crystal; space group; case; functional; remark; result
AgScTh2Se6; P2_1/c, #14; -; hybrid DFT (HSE06); -; computed direct gap E_g^dir 1.54 eV
LaRu3B2; P6/mmm; -; DFT (r2SCAN); -; formation enthalpy -0.44 eV atom⁻¹
Na2RuOsO6; R-3, #148; -; DFT (r2SCAN); -; volume 10.8 Å3/atom
ordered Sr0.5Ca2.5P2; P-3m1, #164; -; hybrid DFT (HSE06); -; computed electronic band gap 2.24 eV
Na4Ga3As3O2; P3m1, #156; spin-restricted; DFT (r2SCAN); -; "mass per unit volume 4.13 g/cm3; cohesive energy 3.27 eV atom⁻¹"
CuSnF6; P-1; -; DFT (r2SCAN); the magnetic order is undecided; magnetic moment 0.00 μ_B/atom
LiCr2MoO6; P1, #1; -; DFT-PBE; -; magnetic moment 0.00 μ_B/atom
Cs3NiAlO5; Cmcm, #63; -; r2SCAN+U; -; formation enthalpy -1.76 eV atom⁻¹
Ag5InSe4; P2_1, #4; -; r2SCAN+rVV10; -; magnetic moment 0.00 μ_B/atom
Ba2LaBiO6; C2/m, #12; -; DFT-PBE; -; formation enthalpy -2.36 eV atom⁻¹
Cs4Sn3I2Br10; P4/m, #83; -; r2SCAN+rVV10; -; magnetic moment 0.00 μ_B/atom
NiPO4; Cmcm, #63; -; r2SCAN+U; -; "mass per unit volume 4.04 g/cm3; formation energy ΔE_cp relative to the most competing phases 118 meV atom⁻¹; Fermi-level density of states 0.40 per eV per atom"
Hf2WB6; R-3m, #166; -; DFT-PBE; -; "mass per unit volume 11.74 g/cm3; cohesive energy 7.23 eV atom⁻¹; Fermi-level density of states 0.27 per eV per atom"
CrGe; C2/m; -; DFT (r2SCAN); -; magnetic moment 0.00 μ_B/atom
PbCoF6; R-3, #148; -; r2SCAN+U; -; "mass per unit volume 5.68 g/cm3; formation energy ΔE_cp relative to the most competing phases 17 meV atom⁻¹"
Li2BaTiS4; I-42m, #121; -; DFT-PBE; -; volume 23.2 Å3/atom
LiLuO2; P21/c; -; hybrid DFT (HSE06); -; computed electronic band gap 5.86 eV
Na3Ni3PtO8; C2/m, #12; -; r2SCAN+U; -; formation enthalpy -1.26 eV atom⁻¹
LiRu2Si2; I4/mmm, #139; -; DFT (r2SCAN); -; formation enthalpy -0.42 eV atom⁻¹
Li11Sm2Ir3; P4/mmm, #123; -; DFT (r2SCAN); 4f levels left out; computed electronic band gap 0.00 eV
Cs3Au2F9; C2/m, #12; -; DFT (r2SCAN); -; formation enthalpy -2.06 eV atom⁻¹
KBaNiO3; P2_1/m, #11; -; r2SCAN+U; -; "mass per unit volume 4.36 g/cm3; formation energy ΔE_cp relative to the most competing phases 44 meV atom⁻¹"
Ba3Fe2O7; Cmce, #64; -; hybrid DFT (HSE06); -; E_g^HSE06 1.18 eV
Ca2HgSn; Fm-3m, #225; -; hybrid DFT (HSE06); -; computed direct gap E_g^dir 0.25 eV